compound, symmetry, case, theory, remark, result
bismuth adatom on free-standing single-layer 1T-SnS2, -, -, r²SCAN+rVV10, depends on the cell's size; the carrier is lower when delocalised; such values missed their lab check, charge-state transition level (0/-) referenced to the VBM 2.29 eV; charge-state transition level (0/-) under the CBM -0.34 eV; vacuum-referenced (0/-1) charge transition level -4.82 eV
wurtzite CdS, "P63mc, hexagonal", substitutional Ni on the Cd site (Ni(Cd)), r²SCAN+rVV10 with HSE06 band edges, less sure for a partly filled d or f shell; a charge may not be stable; this method missed its lab check, charge-state transition level (0/-) referenced to the VBM 2.17 eV; charge-state transition level (0/-) under the CBM 0.06 eV
ZnInGaO4, "R3m, rhombohedral", substitutional Rh on the Zn site (Rh(Zn)), HSE06, less sure for a partly filled d or f shell; the host's gap may be too narrow, charge-state transition level (3+/2+) referenced to the VBM 0.67 eV; charge-state transition level (3+/2+) under the CBM 2.36 eV; charge-state transition level (2+/+) referenced to the VBM 1.19 eV; charge-state transition level (2+/+) under the CBM 1.85 eV; charge-state transition level (+/0) referenced to the VBM 2.86 eV; charge-state transition level (+/0) under the CBM 0.18 eV
Sn_Hf in free-standing monolayer 1T-HfS2, -, -, r²SCAN+rVV10, such values missed their lab check, charge-state transition level (0/-) referenced to the VBM 1.48 eV; charge-state transition level (0/-) under the CBM 0.14 eV; vacuum-referenced (0/-1) charge transition level -5.22 eV; charge-state transition level (-/2-) referenced to the VBM 1.90 eV; charge-state transition level (-/2-) under the CBM -0.28 eV; vacuum-referenced (-1/-2) charge transition level -4.80 eV
vanadium-for-hafnium substitution in an isolated 1T-phase HfSe2 monolayer, -, -, HSE06, a charge is only barely stable; such values missed their lab check, charge-state transition level (-/2-) referenced to the VBM 1.35 eV; charge-state transition level (-/2-) under the CBM 0.01 eV; vacuum-referenced (-1/-2) charge transition level -4.79 eV
beta-Si3N4, -, "substitutional Ge on the N site (Ge(N)), in its lowest form at each charge", HSE06, its two charges lie on unlike sites or axes; not checked against measurements, charge-state transition level (+/-) referenced to the VBM 3.10 eV; pressure coefficient of the (+1/-1) charge transition level with respect to the valence band edge -13 meV/GPa; pressure coefficient of the depth of the (+1/-1) charge transition level below the conduction band edge 26 meV/GPa
zinc-blende SiGe, "F-43m, cubic", "interstitial F (F(i)), an ordered alloy, in its lowest form at each charge", HSE06, the same atoms are lower as another defect; not checked against measurements, charge-state transition level (+/-) referenced to the VBM 0.39 eV; pressure coefficient of the (+1/-1) charge transition level with respect to the valence band edge -32 meV/GPa; pressure coefficient of the depth of the (+1/-1) charge transition level below the conduction band edge 14 meV/GPa
wurtzite GaN, "P63mc, hexagonal", "As–As complex (As(N)–As(N)), in its lowest form at each charge", r2SCAN, not checked against measurements, charge-state transition level (2+/+) referenced to the VBM 0.56 eV; pressure coefficient of the (+2/+1) charge transition level with respect to the valence band edge 5 meV/GPa; pressure coefficient of the depth of the (+2/+1) charge transition level below the conduction band edge 31 meV/GPa